formula & case & functional & remark & result \\
\hline
amorphous InGaZnO_x (In/Ga/Zn molar ratio 2/3/1) & O atom (bonded to 1 In, 1 Ga and 2 Zn; 2.91 Å from the defect) at interstitial H (charge -1; as a hydroxyl; nearest metals Zn at 2.4 Å, Zn at 2.5 Å, In at 2.6 Å, Ga at 2.9 Å and Ga at 3.3 Å) & LAK on r2SCAN geometries & such values missed their lab check; a learned potential made the glass; metals trap two of the electrons, and in HSE06 such forms are almost never as stable as charge +1; includes a lasting rearrangement of the glass; the sign means little, as η is near 1 & quadrupole coupling C_Q of ¹⁷O 1.27 MHz \\
amorphous Ga-Zn oxide (Ga:Zn = 2:1) & O atom (bonded to 1 Ga and 2 Zn; to 1 Ga and 3 Zn without the defect; 2.82 Å from the defect) at an O vacancy holding two H (charge +2; as one H on metal and a hydroxyl; the missing O was bonded to 2 Ga and 1 Zn; nearest metals Zn at 1.7 Å, Ga at 1.8 Å, Ga at 3.1 Å, Ga at 3.3 Å and Ga at 3.3 Å) & LAK on r2SCAN geometries & such values missed their lab check; a learned potential made the glass; includes a lasting rearrangement of the glass & quadrupole coupling C_Q of ¹⁷O 4.25 MHz \\
amorphous InGaZnO_x (In/Ga/Zn molar ratio 3/2/1) & O atom (bonded to 1 In, 2 Ga and 1 Zn at 1.89 to 2.14 Å), defect-free, quenched sample 5 & HSE06 on r2SCAN geometries & such values missed their lab check; a learned potential made the glass & quadrupole coupling C_Q of ¹⁷O 2.94 MHz \\
amorphous In-Zn oxide (In:Zn = 1:2) & O atom (of a hydroxyl; neighbours Zn at 1.95 Å (which has 4 O), Zn at 1.97 Å (4 O), Zn at 2.03 Å (4 O); H at 1.028 Å; 1.03 Å from the defect) at interstitial H (charge +1; as a hydroxyl; nearest metals Zn at 2.3 Å, Zn at 2.4 Å, Zn at 2.6 Å, Zn at 2.6 Å and Zn at 2.6 Å) & HSE06 on r2SCAN geometries & such values missed their lab check; a learned potential made the glass & quadrupole coupling C_Q of ¹⁷O -3.40 MHz; field-gradient asymmetry η 0.80 \\
amorphous InGaZnO_x (In/Ga/Zn molar ratio 1/4/1) & O atom (bonded to 1 In and 2 Ga at 1.83 to 2.20 Å), defect-free, quenched sample 3 & HSE06 on r2SCAN geometries & such values missed their lab check; a learned potential made the glass & quadrupole coupling C_Q of ¹⁷O 6.07 MHz \\
Ga$_2$O$_3$ in the amorphous state & O atom (bonded to 3 Ga; 2.83 Å from the defect) at an O vacancy (charge +2; the missing O was bonded to 3 Ga; nearest metals Ga at 2.2 Å, Ga at 2.5 Å, Ga at 2.5 Å, Ga at 3.0 Å and Ga at 3.6 Å) & HSE06 on r2SCAN geometries & such values missed their lab check; a learned potential made the glass & quadrupole coupling C_Q of ¹⁷O 5.10 MHz \\
In-Zn-O in the amorphous phase (In:Zn at. ratio 2:1) & O atom (bonded to 3 In and 1 Zn at 2.10 to 2.27 Å), defect-free, quenched sample 6 & r²SCAN & such values missed their lab check; a learned potential made the glass & quadrupole coupling C_Q of ¹⁷O 1.95 MHz; field-gradient asymmetry η 0.66 \\
In$_2$O$_3$ in the amorphous state & O atom (bonded to 4 In; 3.26 Å from the defect) at an O vacancy (charge 0; the missing O was bonded to 4 In; nearest metals In at 2.0 Å, In at 2.2 Å, In at 2.5 Å, In at 2.5 Å and In at 3.4 Å) & r²SCAN & such values missed their lab check; a learned potential made the glass; it may ionize in a larger cell & quadrupole coupling C_Q of ¹⁷O 2.13 MHz; field-gradient asymmetry η 0.31 \\
Ga-Zn-O in the amorphous phase (Ga:Zn at. ratio 1:5) & O atom (bonded to 2 Ga and 2 Zn; to 2 Ga and 1 Zn without the defect; 2.33 Å from the defect) at an O vacancy holding one H (charge +1; as H on metal; the missing O was bonded to 1 Ga and 3 Zn; nearest metals Ga at 1.8 Å, Zn at 2.0 Å, Zn at 2.5 Å, Zn at 2.7 Å and Ga at 3.2 Å) & HSE06 on r2SCAN geometries & such values missed their lab check; a learned potential made the glass & quadrupole coupling C_Q of ¹⁷O -3.94 MHz \\
Ga-Zn-O in the amorphous phase (Ga:Zn at. ratio 1:1) & O atom (neighbours Ga at 1.84 Å (which has 3 O), Ga at 1.87 Å (4 O), Zn at 2.09 Å (4 O); 2.07 Å from the defect) at an O vacancy holding one H (charge +1; as H on metal; the missing O was bonded to 2 Ga and 1 Zn; nearest metals Ga at 1.5 Å, Ga at 2.1 Å, Zn at 2.3 Å, Ga at 3.3 Å and Ga at 3.4 Å) & r²SCAN & such values missed their lab check; a learned potential made the glass & quadrupole coupling C_Q of ¹⁷O 6.19 MHz; field-gradient asymmetry η 0.14 \\
In-Zn-O in the amorphous phase (In:Zn at. ratio 5:1) & O atom (bonded to 2 In and 2 Zn; 2.94 Å from the defect) at an O vacancy (charge 0; the missing O was bonded to 3 In; nearest metals In at 1.5 Å, In at 1.9 Å, In at 2.7 Å, In at 2.8 Å and Zn at 2.9 Å) & LAK on r2SCAN geometries & such values missed their lab check; a learned potential made the glass & quadrupole coupling C_Q of ¹⁷O -1.73 MHz \\
Ga-Zn-O in the amorphous phase (Ga:Zn at. ratio 5:1) & O atom (bonded to 1 Ga and 2 Zn at 1.79 to 1.91 Å), defect-free, quenched sample 7 & HSE06 on r2SCAN geometries & such values missed their lab check; a learned potential made the glass & quadrupole coupling C_Q of ¹⁷O 6.29 MHz \\
amorphous In-Ga-Zn oxide (In:Ga:Zn = 5:1:6) & O atom (bonded to 4 Zn; 3.21 Å from the defect) at an O vacancy holding one H (charge +1; as H on metal; the missing O was bonded to 2 In and 2 Zn; nearest metals Zn at 1.7 Å, In at 2.0 Å, In at 2.6 Å, Zn at 2.8 Å and Zn at 3.0 Å) & LAK on r2SCAN geometries & such values missed their lab check; a learned potential made the glass & quadrupole coupling C_Q of ¹⁷O 2.39 MHz \\
amorphous InGaZnO_x (In/Ga/Zn molar ratio 2/1/3) & O atom (bonded to 1 In and 3 Zn; 3.92 Å from the defect) at interstitial H (charge +1; as a hydroxyl; nearest metals Zn at 2.3 Å, Ga at 2.5 Å, Ga at 2.6 Å, In at 2.6 Å and In at 2.9 Å) & HSE06 on r2SCAN geometries & such values missed their lab check; a learned potential made the glass & quadrupole coupling C_Q of ¹⁷O 1.08 MHz \\
amorphous In-Ga-Zn oxide (In:Ga:Zn = 1:1:2) & O atom (bonded to 1 Ga and 2 Zn; 2.88 Å from the defect) at an O vacancy holding two H (charge +2; as one H on metal and a hydroxyl; the missing O was bonded to 2 In and 2 Zn; nearest metals Zn at 1.9 Å, In at 2.2 Å, In at 2.5 Å, Zn at 2.6 Å and Ga at 3.3 Å) & r²SCAN & such values missed their lab check; a learned potential made the glass & quadrupole coupling C_Q of ¹⁷O 4.30 MHz; field-gradient asymmetry η 0.34 \\
amorphous In-Ga-Zn oxide (In:Ga:Zn = 4:1:1) & O atom (bonded to 3 In and 1 Zn; 3.04 Å from the defect) at an O vacancy (charge +2; the missing O was bonded to 2 In and 1 Zn; nearest metals Zn at 1.9 Å, In at 1.9 Å, In at 2.3 Å, In at 3.1 Å and In at 3.2 Å) & LAK on r2SCAN geometries & such values missed their lab check; a learned potential made the glass; the sign means little, as η is near 1 & quadrupole coupling C_Q of ¹⁷O -2.88 MHz \\
amorphous InGaZnO_x (In/Ga/Zn molar ratio 3/1/1) & O atom (bonded to 3 In and 1 Ga; 3.09 Å from the defect) at an O vacancy (charge +2; the missing O was bonded to 1 In, 1 Ga and 1 Zn; nearest metals In at 2.1 Å, Ga at 2.1 Å, Zn at 2.4 Å, In at 3.2 Å and Ga at 3.3 Å) & r²SCAN & such values missed their lab check; a learned potential made the glass; the sign means little, as η is near 1 & quadrupole coupling C_Q of ¹⁷O 3.26 MHz; field-gradient asymmetry η 0.94 \\
amorphous In-Ga oxide (In:Ga = 1:5) & O atom (bonded to 1 In and 2 Ga at 1.86 to 2.07 Å), defect-free, quenched sample 8 & HSE06 on r2SCAN geometries & such values missed their lab check; a learned potential made the glass & quadrupole coupling C_Q of ¹⁷O 5.18 MHz \\
amorphous InGaZnO_x (In/Ga/Zn molar ratio 1/3/6) & O atom (bonded to 1 In and 2 Zn; 2.98 Å from the defect) at interstitial H (charge -1; as H on metal; nearest metals Zn at 1.7 Å, Zn at 1.7 Å, Zn at 3.1 Å, Zn at 3.1 Å and Zn at 3.3 Å) & HSE06 on r2SCAN geometries & such values missed their lab check; a learned potential made the glass; usually not the lowest form at this charge & quadrupole coupling C_Q of ¹⁷O 4.51 MHz \\
amorphous In-Ga oxide (In:Ga = 1:2) & O atom (bonded to 1 In and 2 Ga at 1.82 to 2.10 Å), defect-free, quenched sample 5 & r²SCAN & such values missed their lab check; a learned potential made the glass & quadrupole coupling C_Q of ¹⁷O 6.12 MHz; field-gradient asymmetry η 0.04 \\
amorphous InGaZnO_x (In/Ga/Zn molar ratio 1/1/4) & O atom (bonded to 1 Ga and 3 Zn; 2.86 Å from the defect) at interstitial H (charge -1; as a hydroxyl; nearest metals Zn at 2.3 Å, Zn at 2.5 Å, Zn at 2.5 Å, Zn at 2.6 Å and Zn at 2.9 Å) & HSE06 on r2SCAN geometries & such values missed their lab check; a learned potential made the glass; metals trap two of the electrons, and in HSE06 such forms are almost never as stable as charge +1; includes a lasting rearrangement of the glass & quadrupole coupling C_Q of ¹⁷O -2.96 MHz \\
amorphous In-Zn oxide (In:Zn = 1:3) & O atom (of a hydroxyl; neighbours Zn at 1.92 Å (which has 4 O), Zn at 2.13 Å (4 O); H at 0.967 Å; 0.97 Å from the defect) at interstitial H (charge -1; as a hydroxyl; nearest metals Zn at 2.5 Å, Zn at 2.6 Å, Zn at 2.7 Å, Zn at 2.7 Å and In at 2.9 Å) & HSE06 on r2SCAN geometries & such values missed their lab check; a learned potential made the glass; it may ionize in a larger cell; metals trap two of the electrons, and in HSE06 such forms are almost never as stable as charge +1; includes a lasting rearrangement of the glass & quadrupole coupling C_Q of ¹⁷O -6.51 MHz; field-gradient asymmetry η 0.82 \\
In-Ga-O in the amorphous phase (In:Ga at. ratio 2:1) & O atom (bonded to 3 In and 1 Ga; 3.92 Å from the defect) at interstitial H (charge -1; as H on metal; nearest metals In at 2.0 Å, In at 2.0 Å, Ga at 3.0 Å, Ga at 3.2 Å and In at 3.5 Å) & HSE06 on r2SCAN geometries & such values missed their lab check; a learned potential made the glass; usually not the lowest form at this charge; includes a lasting rearrangement of the glass & quadrupole coupling C_Q of ¹⁷O 2.34 MHz \\
amorphous In-Ga-Zn oxide (In:Ga:Zn = 2:1:2) & O atom (bonded to 2 In and 1 Zn at 1.98 to 2.12 Å), defect-free, quenched sample 7 & HSE06 on r2SCAN geometries & such values missed their lab check; a learned potential made the glass & quadrupole coupling C_Q of ¹⁷O 3.67 MHz \\